Calculated properties

| Formula | Space group | Case | Theory | Remark | Result |
|---|---|---|---|---|---|
| MgCuAgZn₆ | Cm | +1.5% (010) biaxial strain | r²SCAN | doubtful | energy relative to the unstrained cell 2.640 meV/atom |
| SrHfO3 | Cmcm | -1% uniaxial strain along [100] | PET-OMAD-S (machine-learned potential) | - | energy relative to the unstrained cell 0.495 meV/atom; uniaxial stress, positive in tension -0.789 GPa |
| Zn₂In₂As₂SeS | Pm | applied [100]–[010] shear of +2.25% | PBEsol | - | energy relative to the unstrained cell 0.589 meV/atom; shear stress 0.350 GPa |
| BaNbS₃ | Pm3̄m | +1.5% (001) biaxial strain | PET-MAD-S 1.6 (machine-learned potential) | - | energy relative to the unstrained cell 4.831 meV/atom; mean in-plane stress, positive in tension 2.151 GPa |
| Fe4PtPd | F-43m | +1% uniaxial strain along [001] | MACE-MPA-0 (machine-learned potential) | - | energy relative to the unstrained cell 0.709 meV/atom; uniaxial stress, positive in tension 1.721 GPa |
| ErCoC | P4₂/mmc | -0.8% uniaxial deformation along [100] | r²SCAN | doubtful | energy relative to the unstrained cell 0.912 meV/atom; uniaxial stress, positive in tension -2.276 GPa |
| MgHg₇S₄Se₄ | P3m1 | +2.4% biaxial strain in (112̄0), no Poisson relaxation | PBEsol | - | energy relative to the unstrained cell 10.50 meV/atom; mean in-plane stress, positive in tension 2.585 GPa |
| ScRhSnAl₄ | P4/mmm | +0.5% (100) biaxial strain | SevenNet-l3i5 (machine-learned potential) | - | energy relative to the unstrained cell 0.490 meV/atom; mean in-plane stress, positive in tension 0.832 GPa |
| Ta₇Cu₆ | R3̄m | +0.5% (0001) biaxial strain | PET-MAD-S 1.6 (machine-learned potential) | - | energy relative to the unstrained cell 0.876 meV/atom; mean in-plane stress, positive in tension 1.831 GPa |
| paraguanajuatite (Bi₂Se₃) | - | +0.5% uniaxial deformation along [112̄0] | GFN1-xTB (tight binding) | - | energy relative to the unstrained cell 0.104 meV/atom; uniaxial stress, positive in tension 0.260 GPa |
| ZrNb₃Si₂ | Fmm2 | +2% biaxial strain in (010), no Poisson relaxation | SevenNet-l3i5 (machine-learned potential) | - | energy relative to the unstrained cell 14.68 meV/atom; mean in-plane stress, positive in tension 6.473 GPa |
| CrCu₂ZnN | P4/mmm | -4.5% (001) biaxial strain | LDA | - | energy relative to the unstrained cell 54.34 meV/atom; mean in-plane stress, positive in tension -19.88 GPa |
| D03-ordered Fe₃Al | - | +0.75% uniaxial deformation along [110] | MEAM (force field) | - | energy relative to the unstrained cell 0.456 meV/atom; uniaxial stress, positive in tension 1.634 GPa |
| chalcopyrite AgAlSe₂ | - | -1% (001) biaxial strain | AM05 | - | energy relative to the unstrained cell 0.894 meV/atom; mean in-plane stress, positive in tension -0.587 GPa |
| zincblende CdS | F4̄3m | applied [110]–[001] shear of +1.5% | Stillinger-Weber (force field) | - | energy relative to the unstrained cell 0.813 meV/atom; shear stress 0.697 GPa |
| Sr₃Ta₂TiO₉ | P3̄m1 | -1.6% uniaxial deformation along [112̄0] | SevenNet-l3i5 (machine-learned potential) | - | energy relative to the unstrained cell 1.782 meV/atom; uniaxial stress, positive in tension -2.720 GPa |